Computed values

At the PBEsol (partly with r2SCAN force constants) + T-matrix and Boltzmann transport level, substitutional F (FC) in C (space group Fd-3m, #227) (q = +2, S = 1/2, n_def = 1 × 10²⁰ cm⁻³, no scattering by free electrons or holes) (remark: the same calculation in r2SCAN missed its lab check on dopants that give free carriers; leaves out scattering by the defect's spin or reorientation; from a small supercell, whose images affect the defect strongly; rough, as a distortion around the defect is nearly unstable; rough, as it relaxed to another structure than r2SCAN's; that move may be an artifact of one k-point) shows a mean phonon-defect scattering rate from the mass change alone (4 THz) of 0.016 ns⁻¹, a mean phonon-defect scattering rate from the mass change alone (6 THz) of 0.088 ns⁻¹, a mean phonon-defect scattering rate from the mass change alone (8 THz) of 0.32 ns⁻¹, a mean phonon-defect scattering rate from the mass change alone (12 THz) of 2.6 ns⁻¹, a mean phonon-defect scattering rate from the mass change alone (16 THz) of 17 ns⁻¹ and a mean phonon-defect scattering rate from the mass change alone (24 THz) of 24 ns⁻¹.
At the ωB97M-V without VV10//ωB97X-D3(BJ) level, gaseous As(CF3)2 (name: bis(trifluoromethyl)arsenic) (remark: not checked against measurements) shows a mean static electronic polarizability of 9.06 Å³.
According to PBE0-D3(BJ)//ωB97X-D3(BJ), I⁻ production by DEA to gas-phase PtI4 with PtI3 as the neutral fragment (remark: not checked against measurements) has a thermochemical threshold energy at 0 K of -1.72 eV.
According to r2SCAN meta-GGA, interstitial O near the a-HfO2/a-SiO2 interface (on the a-HfO2 side, 0.3 Å from interface 2, bonds: 2 O at charge +2, 1 Hf and 1 Si at charge -2, Fermi level at the valence band maximum of a-HfO2, chemical potential from O2 molecules) (remark: one site in one model; includes a wider rearrangement of the stack; not converged with the cell's size; its depth differs with its charge; not checked against measurements) has a formation energy (charge -2) of 2.13 eV.
According to r2SCAN-D4/SMD//B3LYP-D4, aqueous Si–Si hydrolysis of the silicon model cluster SiF3–Si(SiH3)3 (3 additional explicit water molecules, pure water, associative mechanism) (remark: this method missed its lab check) has a Gibbs energy of the reactant complex relative to the separated reactants (25 °C) of 19.9 kJ/mol, a Gibbs energy of the first transition state relative to the separated reactants (Si-O forms and H transfer, 25 °C) of 45.8 kJ/mol, a Gibbs energy of the first intermediate relative to the separated reactants (adduct, 25 °C) of 2.0 kJ/mol, a Gibbs energy of the second transition state relative to the separated reactants (Si-Si breaks, 25 °C) of 60.9 kJ/mol, a Gibbs energy of the second intermediate relative to the separated reactants (with the bond broken and a new group on the center, 25 °C) of 37.0 kJ/mol and a Gibbs energy of the third transition state relative to the separated reactants (3 H transfers, 25 °C) of 36.2 kJ/mol.
At the rev-vdW-DF2 level, an ordered monolayer of the phosphonic acid C11H25O3P (R-PO(OH)2 → RPO3H* + H*, R = undecyl, H* on a surface anion) on bare m-HfO2(-111) surface (4.58 × 10¹⁴ molecules/cm², 2 per cell) (remark: this kind of calculation missed its lab check; such changes were mostly too negative; a proton has passed between the heads, so the equation gives their average form) shows a change in work function on coating (the step in the vacuum level, with no band bending) of -1.33 eV.
At the CCSD(T)//ωB97X-D3(BJ) level, Cl⁻ production by DEA to gas-phase TaH2Cl3 with TaH2Cl2 as the neutral fragment (remark: not checked against measurements) shows a thermochemical threshold energy at 0 K of 0.62 eV.
At the ωB97M-V//ωB97X-D3(BJ) level, the gas-phase dissociative ionization e⁻ + TiF2(NMe2)2 → TiF2(NMe2)⁺ + NMe2 + 2 e⁻ (remark: not checked against measurements) shows a thermochemical threshold energy at 0 K of 10.60 eV.
At the r2SCAN+rVV10 level, yttrium-doped wurtzite Al0.83Sc0.17N (8.33% of cation sites) (fully relaxed, single Al36Sc8Y4N48 SQS) shows a static permittivity perpendicular to c (at fixed strain) of 9.27 and a static permittivity along c (at fixed strain) of 12.14.
According to r2SCAN+rVV10, monoclinic (P21/c) Hf0.5Zr0.5O2 with Sc on 6.25% of the cation sites and compensating vacancies on 1.56% of the O sites (clamped to the polar phase's (001) plane at +2% biaxial strain, in its own lowest orientation, one quasi-random Hf15Zr15Sc2O63 cell) has an effective coordination number of Sc of 6.1, a mean bond length of Sc of 2.128 Å, an effective coordination number of Hf of 6.6, a mean bond length of Hf of 2.123 Å, an effective coordination number of Zr of 6.6 and a mean bond length of Zr of 2.136 Å.
According to r2SCAN+rVV10, Sr-doped polar orthorhombic ZrO2 (Pca2₁) with Sr on 3.12% of cation sites and charge-compensating vacancies on 1.56% of O sites (in-plane cell vectors of the polar phase's (111) plane scaled by 0% biaxial strain, own orientation of lowest energy, one special quasi-random Zr31SrO63 cell) has a volume per cation site of 34.15 Å³ and a mean in-plane stress (positive if tensile) of 0.0 GPa.
According to PBEsol ΔSCF on r2SCAN geometries, As on O's site in alpha-Al2O3 (space group R-3c) (charge +1, atom: As with 1 O at 1.98 Å and 3 Al at 2.21 to 2.27 Å, part of the defect) (remark: such values missed their lab check) has a core-level As 3d binding-energy shift (relative to As on Al's site at charge +2) of -4.85 eV.